Task: estimate the PBEsol result for a (100)-oriented surface of Mo₄Re (C2/m) (thickness t = 12.7 Å).
Answer: specific surface energy 3.32 J/m^2

Task: estimate the Stillinger-Weber (force field) result for a (010)-oriented surface of Cd₂ZnS₂Se (Cm) (thickness t = 8.0 Å).
Answer: specific surface energy 0.92 J/m^2

Q: What does PBEsol give for a (001)-oriented surface of Cr₂VAs₂I₂ (C2/m) (thickness t = 6.1 Å)?
A: The specific surface energy is 0.10 J/m^2.

Task: estimate the PET-MAD-S 1.6 (machine-learned potential) result for the (11-20) surface of InAlSbAs (P3m1) (10.9 Å film).
Answer: specific surface energy 0.54 J/m^2

Q: What does SCAN give for a (110)-oriented surface of Sc₂GaAlN₄ (P4/mmm) (thickness t = 8.7 Å) (remark: doubtful: it includes the strain energy of another functional's geometry)?
A: The specific surface energy is 1.06 J/m^2.

Q: What does PBE give for a (100)-oriented surface of ordered GaP₀.₈Sb₀.₂ (Imm2) (thickness t = 8.0 Å)?
A: The specific surface energy is 0.61 J/m^2.

Q: What does PET-OMat-S (machine-learned potential) give for a (010)-oriented surface of NiAl₃ (C2/m) (thickness t = 8.3 Å)?
A: The specific surface energy is 1.11 J/m^2.

Task: estimate the PBEsol result for a (112̄0)-oriented surface of ordered Zr₀.₅Ti₀.₅N (R3̄m) (thickness t = 9.3 Å).
Answer: specific surface energy 2.79 J/m^2